Formula, Space group, Case, Functional, Result
Ba3Ga9Rh2, Immm, -, DFT-r2SCAN, electron occupation of the 4p subshell per gallium atom 2.3; band center ε_4p − EF of occupied Ga states -2.99 eV
ThNi4Cd, F-43m, -, DFT-r2SCAN, electron occupation of the 4d subshell per cadmium atom 9.9; band center ε_4d − EF of occupied Cd states -9.37 eV
ScNiRh4Ga2, P4/mmm, -, DFT-r2SCAN, electron occupation of the 4s subshell per gallium atom 1.2; band center ε_4s − EF of occupied Ga states -7.29 eV; electron occupation of the 4p subshell per gallium atom 2.2; band center ε_4p − EF of occupied Ga states -3.78 eV
ScZr5P6, C2/m, -, DFT-r2SCAN, wavelength of the reflectance dip 600 nm; reflectance at the dip 34 %
NaLiNpBr6, P-31c, -, r2SCAN+rVV10, E above hull 0.0 meV per atom; cohesive energy (E_coh) 3.54 eV/atom; theoretical density 4.61 g/cm³; energy of formation including the spin-orbit interaction -1.698 eV/atom
CsRbPb2As2, P3m1, -, r2SCAN+rVV10, electron effective mass m* 0.32 m₀
Bi3Ni4Sb5Y4, P-4m2, -, DFT-r2SCAN, theoretical E_gap 0.00 eV
Nb3FeN, Cmcm, -, DFT-r2SCAN, electron occupation of the 4d subshell per niobium atom 4.0; band center ε_4d − EF of occupied Nb states -2.64 eV; electron occupation of the 3d subshell per iron atom 6.7; band center ε_3d − EF of occupied Fe states -2.42 eV; electron occupation of the 2p subshell per nitrogen atom 4.0; band center ε_2p − EF of occupied N states -6.01 eV
ordered Mg2.75Zn2.25Ag, Cmmm, -, DFT-r2SCAN, plasma frequency 5.97 eV; RMS Fermi velocity 9.13 ×10⁵ m/s; bulk resistivity × electron mean free path 13.5 ×10⁻¹⁶ Ω m²; plasma frequency along the direction where it is lowest 5.49 eV; maximum plasma frequency 6.47 eV; resistivity–mean free path product along the best axis 11.9 ×10⁻¹⁶ Ω m²
LiNa3Np2S6, C2/m, -, DFT-r2SCAN, me* (DOS) 11 m₀; conduction band effective density of states Nc at 300 K 9.2e+20 per cm³; separation between the lowest conduction band and the next one of the same spin 0.02 eV; hole eff. mass 13 m₀; valence band DOS mass 13 m₀; effective density of states in the valence band at 300 K 1.1e+21 per cm³
Hf5Sb9, P4/n, 121Sb Mössbauer parameters, DFT-r2SCAN, average Mössbauer isomer shift (IS) referenced to InSb 0.19 mm/s
InLa2Pd4Sn, P-3m1, -, DFT-r2SCAN, plasma frequency 4.39 eV; RMS Fermi velocity 5.44 ×10⁵ m/s; bulk resistivity × electron mean free path 15.4 ×10⁻¹⁶ Ω m²; plasma frequency along the direction where it is lowest 2.58 eV; maximum plasma frequency 5.05 eV; resistivity–mean free path product along the best axis 12.1 ×10⁻¹⁶ Ω m²
CsHIF, Cm, -, r2SCAN+rVV10 shifted to the HSE06 gap, refractive index in the long-wavelength limit 1.68; high-frequency relative permittivity 2.84; refractive index n (λ = 589 nm) 1.71; long-wavelength birefringence 0.086; birefringence at a wavelength of 589 nm 0.092; reciprocal dispersive power 32
AlCrV2, P4/mmm, -, DFT-r2SCAN, volume 13.8 A^3/atom
C8H22Al2F2N2O8P2, P-1, -, r2SCAN+rVV10, single-crystal elastic constant C45 -1.3 GPa; single-crystal elastic constant C46 -0.8 GPa; single-crystal elastic constant C56 1.2 GPa
Bi2MoTi6, P-62m, -, DFT-r2SCAN, mean Bader atomic volume of titanium 13.5 Å^3; mean Bader atomic volume of molybdenum 28.0 Å^3; mean Bader atomic volume of bismuth 31.6 Å^3
Ga3Mg2Sc, P4/mmm, -, DFT-r2SCAN, electron occupation of the 3d subshell per scandium atom 1.9; band center ε_3d − EF of occupied Sc states -1.92 eV; electron occupation of the 4s subshell per gallium atom 1.4; band center ε_4s − EF of occupied Ga states -6.31 eV; electron occupation of the 4p subshell per gallium atom 2.7; band center ε_4p − EF of occupied Ga states -2.99 eV
CoO6OsYb2, P-1, -, r2SCAN+U, magnetic moment 0.00 μB per atom
Rb4SnO4, P-1, 119Sn Mössbauer spectrum, DFT-r2SCAN, Sn Mössbauer isomer shift with respect to CaSnO3 or SnO2 0.65 mm/s; nuclear quadrupole splitting of Sn 0.30 mm/s; electric field gradient Vzz at Sn -3.39 ×10²¹ V/m²; EFG asymmetry (Sn) 0.73
Ga5RhSc3, P-62m, -, DFT-r2SCAN, bulk modulus 108 GPa
BrF6LiRb2, Pmmn, -, DFT-r2SCAN, hole effective mass along the b axis 9.6 m₀; hole effective mass along the a axis 11 m₀
CuGa2LiS4, I-4, -, DFT-r2SCAN, volume 19.1 A^3/atom
Co2O6PbSb, R3, -, r2SCAN+U, "electron occupation of the 6s subshell per lead atom 1.9; lead 6s band centre (filled states only, valence band top at zero) -5.80 eV; electron occupation of the 6p subshell per lead atom 0.8; lead 6p band centre (filled states only, valence band top at zero) -3.58 eV; electron occupation of the 3d subshell per cobalt atom 7.2; cobalt 3d band centre (filled states only, valence band top at zero) -2.33 eV"
BaAg2InGa, Imm2, -, DFT-r2SCAN, partial DOS of Ba 5d states at EF per eV and Ba atom 0.47; partial DOS of Ag 4d states at EF per eV and Ag atom 0.049; partial DOS of In 5s states at EF per eV and In atom 0.046; partial DOS of In 5p states at EF per eV and In atom 0.40; partial DOS of Ga 4s states at EF per eV and Ga atom 0.042; partial DOS of Ga 4p states at EF per eV and Ga atom 0.54